Computed values

Ba2SrCaS4 [P2/m] by r2SCAN => transverse speed of sound in a polycrystal 2.836 km/s, elastic Debye temperature 304.5 K
NiFe2TiO6 (nickel iron titanium oxide) [R3] by PBEsol => transverse speed of sound in a polycrystal 3.712 km/s, elastic Debye temperature 587.7 K
intermetallic Cr2RhPt [Cmmm] by PBEsol (remark: not the ground state; doubtful) => transverse speed of sound in a polycrystal 3.660 km/s, elastic Debye temperature 517.0 K
intermetallic Mn4ZrFe5 [P4/mmm], at 6 GPa by PBEsol => transverse speed of sound in a polycrystal 3.090 km/s, elastic Debye temperature 461.9 K
K2PbI4 (potassium lead iodide) [Imma] by PBEsol => transverse speed of sound in a polycrystal 1.312 km/s, elastic Debye temperature 125.8 K
Cr4Co2CAs [P-3m1], on the lattice of Cr4Zn2CAs by PBEsol => transverse speed of sound in a polycrystal 2.842 km/s, elastic Debye temperature 414.3 K
NaCaIrH6 (sodium calcium iridium hydride) [P4/nmm] by MACE-MPA-0 (machine-learned potential) => transverse speed of sound in a polycrystal 2.541 km/s, elastic Debye temperature 380.1 K
Hf2MoMn3 [R-3m] by PBEsol => transverse speed of sound in a polycrystal 2.431 km/s, elastic Debye temperature 332.2 K